DFT results

PET-OMAD-S (machine-learned potential) run on Sn2Si7C in R3m finished: softest optical mode frequency at q = 0 (negative if unstable) = 40.58 cm⁻¹
PET-OMat-S (machine-learned potential) run on Y3AgAl3Ge2 in P-62m finished: softest optical mode frequency at q = 0 (negative if unstable) = 91.36 cm⁻¹
PBEsol run on Zn3Se2Te in I-4m2 finished: softest optical mode frequency at q = 0 (negative if unstable) = 54.60 cm⁻¹
SevenNet-l3i5 (machine-learned potential) run on Sr3Ga2O6 in I4/mmm finished: softest optical mode frequency at q = 0 (negative if unstable) = 78.01 cm⁻¹
PBEsol run on RhCoCu2Al6 in P3m1 finished: softest optical mode frequency at q = 0 (negative if unstable) = 92.31 cm⁻¹
PBEsol run on Sr3Cu4Al2 in C2/m finished: softest optical mode frequency at q = 0 (negative if unstable) = 71.93 cm⁻¹
PET-OMat-S (machine-learned potential) run on HfNi2Cu in I4/mmm finished: softest optical mode frequency at q = 0 (negative if unstable) = 125.7 cm⁻¹
PBEsol run on Sc3Pt2Al in Immm finished: softest optical mode frequency at q = 0 (negative if unstable) = 57.38 cm⁻¹
MACE-MPA-0 (machine-learned potential) run on Mg3HfNi4 in P4/mmm finished: softest optical mode frequency at q = 0 (negative if unstable) = 65.51 cm⁻¹
rVV10 run on ordered Hf0.75Ti0.25S0.75Se1.25 in Pm finished: softest optical mode frequency at q = 0 (negative if unstable) = -142.3 cm⁻¹
MACE-MPA-0 (machine-learned potential) run on InPd4Sb3 in Imm2 finished: softest optical mode frequency at q = 0 (negative if unstable) = 56.42 cm⁻¹
r2SCAN run on MnIr3Al2 in P-3m1 finished: softest optical mode frequency at q = 0 (negative if unstable) = 138.6 cm⁻¹
EAM (force field) run on Co4PtNi2 in R3m finished: softest optical mode frequency at q = 0 (negative if unstable) = 44.75 cm⁻¹
EAM (force field) run on Zr4CoPd in P4/mcc finished: softest optical mode frequency at q = 0 (negative if unstable) = 73.76 cm⁻¹
PBEsol run on MgBiS2Br in C2/m finished: softest optical mode frequency at q = 0 (negative if unstable) = 39.41 cm⁻¹
PET-OMAD-S (machine-learned potential) run on ScNbSi in P4/nmm finished: softest optical mode frequency at q = 0 (negative if unstable) = 162.3 cm⁻¹